Simulation summary

| compound | space group | case | functional | remark | result |
|---|---|---|---|---|---|
| Mo1 Ta1 Te4 | - | iodine substitutional on tellurium (site 2 of 4) in a sheet, 1 in 24 | r2SCAN | - | electronic DOS in a window of about ±0.4 eV centered on the Fermi energy 0.386 states/eV per atom |
| In1 Mg1 Pt2 | I4/mmm | neutral vacant magnesium site, 32-atom cell | r2SCAN+SOC | - | electronic DOS in a window of about ±0.4 eV centered on the Fermi energy 0.264 states/eV per atom |
| Fe1 Si1 | Pm-3m | gallium substitutional on iron, 1 in 16 | PBEsol | - | electronic DOS in a window of about ±0.4 eV centered on the Fermi energy 0.651 states/eV per atom |
| Fe3 Ni4 Pt1 | R-3m | - | r2SCAN+rVV10 | - | electronic DOS in a window of about ±0.4 eV centered on the Fermi energy 0.773 states/eV per atom; spin polarization P close to the Fermi level -66.36 %; maximum atom-resolved spin moment 3.061 μB |
| B1 Ca1 Fe1 | P4/nmm | neutral calcium interstitial, 24-atom cell | SCAN+rVV10 | - | electronic DOS in a window of about ±0.4 eV centered on the Fermi energy 0.527 states/eV per atom; spin polarization P close to the Fermi level -33.42 %; total spin moment per cell 6.816 μB; maximum atom-resolved spin moment 1.123 μB |
| L12 Pt3Ag | - | magnesium substitutional on platinum, 1 in 24 | r2SCAN | - | electronic DOS in a window of about ±0.4 eV centered on the Fermi energy 0.784 states/eV per atom |
| Cr2GaN MAX phase | - | aluminum substitutional on chromium, 1 in 16 | BEEF-vdW | doubtful: the cells may be in different spin or electronic states, so their differences needn't come from the stated change | electronic DOS in a window of about ±0.4 eV centered on the Fermi energy 0.708 states/eV per atom; spin polarization P close to the Fermi level 8.52 %; total spin moment per cell 10.41 μB; maximum atom-resolved spin moment 1.865 μB |
| La2 Te5 | Cmcm | - | r2SCAN+D3(BJ) | - | electronic DOS in a window of about ±0.4 eV centered on the Fermi energy 0.215 states/eV per atom |